First-principles data

[DFT-r2SCAN] a-In–Ga–Zn–O with cation ratio In:Ga:Zn = 2:1:2, In atom (with a share of the trapped electrons; neighbours O at 2.11, 2.14, 2.18, 2.22 and 2.43 Å; nearest metal In at 2.79 Å; 3.56 Å from the defect) at an O vacancy holding one H (charge -1; as H on metal; the missing O was bonded to 1 In, 1 Ga and 1 Zn; nearest metals Ga at 1.9 Å, Zn at 1.9 Å, In at 2.2 Å, In at 3.5 Å and Ga at 3.5 Å) (remark: such values missed their lab check, which had only other elements; a learned potential made the glass; it may ionize in a larger cell; metals trap two of the electrons, and in HSE06 such forms are almost never as stable as charge +1): quadrupole coupling C_Q of ¹¹⁵In = -161 MHz, field-gradient asymmetry η = 0.75
[ωB97M-V/SMD//B3LYP-D4] Si–O bond cleavage in Si(OSiH3)(OH)2-OSiH3 (SiO2 cluster model) by two HF molecules in aqueous solution, 3 further explicit waters, etchant at 1 mol/L, its parts already together, associative path (remark: this method missed its lab check): electronic energy of the reactant complex relative to the separated reactants = -36.8 kJ/mol, electronic energy of the first transition state relative to the separated reactants (Si-F forms and H transfer) = -18.9 kJ/mol, electronic energy of the first intermediate relative to the separated reactants (adduct) = -35.1 kJ/mol, electronic energy of the second transition state relative to the separated reactants (H transfer) = -31.9 kJ/mol, electronic energy of the second intermediate relative to the separated reactants (adduct) = -34.6 kJ/mol, electronic energy of the third transition state relative to the separated reactants (Si-O breaks) = -30.1 kJ/mol
[r2SCAN-D4//ωB97X-D3(BJ)] encounter complex for gas-phase conversion of Rh(CH2CHCH2)3 and AlI3 into Rh(CH2CHCH2)2I and Al(CH2CHCH2)I2 by ligand exchange, singlet (remark: not checked against measurements): enthalpy at 298 K relative to the separated reactants = -72.6 kJ/mol
[r2SCAN+rVV10] a shorted capacitor of wurtzite Al0.67Sc0.33N (0001) between Ir(111) electrodes, 8 cation planes thick, ordered alloy with zigzag chains of the rarer cation, fcc Ir strained to fit the film, abrupt single-domain model, planes counted from the interface that the polarization points away from (remark: not checked against measurements): mean cation Bader charge in cation plane 7 = 2.23 e, mean cation Bader charge in cation plane 8 = 2.17 e
[r2SCAN+rVV10] PH3 on hydroxylated β-phase Ga2O3(010), 5.8 terminal and 5.8 bridging OH per nm², coverage 0.73 per nm², intact (remark: not checked against measurements): adsorption energy (negative if bound) = -0.47 eV
[DFT-HSE06] substitutional N at the O site in a-InGaZnO with In:Ga:Zn = 2:1:1, at an O site originally bonded to Zn at 1.97 Å, In at 2.16 Å, In at 2.18 Å, In at 2.26 Å (remark: a learned potential made the glass; not checked against measurements, and a related check on crystals missed; a single hole may be bound too weakly; one site in one model): effective correlation energy U = 0.04 eV
[ωB97M-V//PBE0-D3(BJ)] the gas-phase reaction AlBr3 → AlBr2 + Br (remark: not checked against measurements): reaction enthalpy at 298 K = 403.1 kJ/mol
[DFT-HSE06] β-trisilicon tetranitride, magnesium dopant on a silicon site paired with interstitial hydrogen, charge 0, spin 1/2, about Cs symmetry, nucleus: Si with 4 N at 1.74 Å, 3.3 Å from the atom with the most spin, mean of 2 alike: net spin on the atom (in its Voronoi cell) = -0.001 electrons, net p spin on the atom (in its PAW sphere) = -0.001 electrons, net d spin on the atom (in its PAW sphere) = 0.001 electrons
[PBEsol on HSE06 geometries] alpha-Al2O3 [R-3c], Sb on Al's site, charge +1, spin 1/2, about C3 symmetry, nucleus: Al with 6 O at 1.84 to 1.98 Å, 3.25 Å from the atom with the most spin, mean of 3 alike (remark: this charge is never the stable one): quadrupole coupling eQVzz/h of ²⁷Al = 2.47 MHz, net spin on the atom (in its Voronoi cell) = 0.001 electrons
[CCSD(T)//ωB97X-D3(BJ)] gaseous NbOF3, name: trifluorooxoniobium (remark: not checked against measurements): vertical ionization energy = 13.42 eV, adiabatic ionization energy = 12.42 eV, vertical electron affinity = -0.06 eV, adiabatic electron affinity = 1.10 eV, anion vertical detachment energy = 2.05 eV
[DFT-PBEsol] alpha-germanium, interstitial hydrogen, at the measured lattice, charge +1, D3d symmetry, local vibrational mode: the highest of 2, an asymmetric Ge-H-Ge stretch (remark: rough, as the stretch pulls hard on its neighbours): harmonic wavenumber (64-site cell, one k-point) = 1842 cm-1
[DFT-PBEsol] Al3Ta [I4/mmm], interstitial Ta, D022 structure (remark: the same calculation in r2SCAN missed its lab check on diffusion in compounds; its lowest form is Ta on Al's site plus Al interstitial): saddle-point energy relative to the unreconstructed defect (along c) = 0.73 eV
[ωB97M-V//PBE0-D3(BJ)] gas-phase reaction SiH3(SH) → SiH2 + H2S (remark: not checked against measurements; the saddle lies below the separated products): activation enthalpy at 298 K (one step) = 263.2 kJ/mol, Gibbs energy of activation at 298 K and 1 bar (one step) = 260 kJ/mol, Gibbs energy of activation at 500 K and 1 bar (one step) = 259 kJ/mol, Gibbs energy of activation at 700 K and 1 bar (one step) = 257 kJ/mol
[r2SCAN + dilute-defect thermodynamics] Os2Al3 intermetallic [I4/mmm], 0.2 at.% excess Os (remark: this method missed its lab check on diffusion in compounds; uses lower magnetic states in which it wasn't relaxed): effective activation energy at 300 °C of diffusion by the Al vacancy, formation plus migration (in the basal plane) = 2.99 eV, effective activation energy at 300 °C of diffusion by the Al antisite-vacancy pair, formation plus migration (in the basal plane) = 7.29 eV, effective activation energy at 300 °C of diffusion by the Os antisite-vacancy pair, formation plus migration (in the basal plane) = 3.04 eV, effective activation energy at 300 °C of diffusion by the Al interstitial, formation plus migration (in the basal plane) = 5.80 eV
[rev-vdW-DF2] (1,5-cyclooctadiene)(ethylcyclopentadienyl)iridium adsorbed on bare Cu(111), coverage 0.67 per nm², intact (remark: the same calculation in r2SCAN+rVV10 missed its lab check): adsorption energy (negative if bound) = -0.93 eV
[transition-state theory on optB88-vdW//r2SCAN+rVV10] clean tungsten (110) surface, butanoic acid adsorbed, 1.13 nm² cell (remark: not checked against measurements; the adsorbed molecule has a nearly broken bond): Arrhenius activation energy of molecular desorption (250 °C) = 1.95 eV, log10 of the rate constant of molecular desorption in s⁻¹ (150 °C) = -4.4, log10 of the rate constant of molecular desorption in s⁻¹ (250 °C) = 0.1, log10 of the rate constant of molecular desorption in s⁻¹ (350 °C) = 3.1, log10 of the rate constant of molecular desorption in s⁻¹ (450 °C) = 5.2
[HISS] HfO2/SiO2/Si(110), Si dangling bond (backed by three Si, a centre of the Pb family) near the interface, 0.9 Å into the Si from interface 1, the upper (110) face of Si against SiO2 (remark: one site in one model; shallow levels aren't counted): stable charge with the Fermi level at the VBM of Si = 1 e, stable charge with the Fermi level at the CBM of Si = 0.00 e
[DFT-r2SCAN] Zr at the Cu/TiN coincidence phase boundary with (111) planes facing each other and Ti-terminated TiN, substituting on the most open Cu site, one solute atom per 0.66 nm², matched at 4:3 surface cells, rotated by 30°, TiN strained by -2.4% and -2.4% (remark: not checked against measurements; an idealized interface, with no sites tried inside the TiN): segregation energy from a substitutional site in bulk Cu (negative if bound) = -0.15 eV
[PBE0-D3(BJ)/SMD//B3LYP-D4 with no outer waters and a literature proton hydration energy] aqueous half-reaction [Co(NH3)6]³⁺ + e⁻ ⇌ [Co(NH3)6]²⁺ (remark: the same calculation in ωB97M-V/SMD missed its lab check; the method's mean absolute error on like measurements is 0.38 V): standard reduction potential vs SHE = 0.50 V
[DFT-HSE06] beta-carborundum, beryllium dopant on a carbon site, neutral, 2 unpaired electrons (remark: from a small supercell, whose images affect the defect strongly): on-site force constant of Be (softest direction) = 12.5 eV/Å², on-site force constant of Be (intermediate direction) = 12.6 eV/Å², on-site force constant of Be (stiffest direction) = 21.1 eV/Å²
[scalar-relativistic r2SCAN] Co–Ir pair (neutral atoms, isolated), lowest electronic state found, the interaction energy over the bare nuclei's repulsion (remark: not checked against measurements; r2SCAN's free Co atom has a configuration that isn't the lowest in CCSD(T); lacks spin-orbit coupling, which matters here): screening function (1.6 Å apart) = 0.000169, screening function (1.8 Å apart) = -9.45e-05, screening function (2 Å apart) = -0.000192
[r2SCAN+rVV10] OH-terminated amorphous Ta2O5 (4.7 OH nm⁻²), inhibitor layer of ethanol (bound by EtOH + OH* → C2H5O* + H2O), 1.27 nm² cell, 0.8 molecules per nm² (remark: one patch of a glass that a learned potential made; the slab has a lower form): fraction of the surface covered by the molecules' van der Waals spheres = 0.16, diameter of the widest opening = 9.8 Å, mean height of the molecules' top atoms above the surface = 2.1 Å
[DFT (LDA)] rutile-type TiO2 with 2 substitutional Er on the Ti sublattice and 1 vacancy on the O sublattice per 8-formula-unit cell, lowest arrangement found, stress-free, space group Imm2, the ideal rutile cell's axes a ≤ b (remark: the same calculation in r2SCAN+rVV10 missed its lab check; undoped rutile TiO2 comes out much too soft): soft-mode frequency along a = 248 cm-1, soft-mode frequency along b = 248 cm-1, soft-mode frequency along c = 126 cm-1, soft-mode share of the ionic permittivity along a = 0.32, soft-mode share of the ionic permittivity along b = 0.32, soft-mode share of the ionic permittivity along c = 0.16
[transition-state theory on optB88-vdW//r2SCAN+rVV10] OH-terminated amorphous SiO2 (4.1 OH nm⁻²), reaction O-[C4H12NSi]* + Ti(NMe2)4 → O-Ti(NMe2)3* + [C4H12NSi]NMe2 (Ti(NMe2)4 = tetrakis(dimethylamido)titanium) at a full inhibitor layer of bis(dimethylamino)dimethylsilane (bound by SiMe2(NMe2)2 + H* → SiC4H12N* + C2H7N; 2.1 per nm²), less one molecule per cell,, 1.45 nm² cell, gas at 10 Pa (remark: not checked against measurements; a higher saddle may lie on the way; an unconfirmed saddle; one patch of a glass that a learned potential made; the reference layer relaxed to a lower form; the slab has a lower form; with estimated vibrations): log10 of the rate constant of the reaction from the adsorbed state in s⁻¹ (250 °C) = -2.6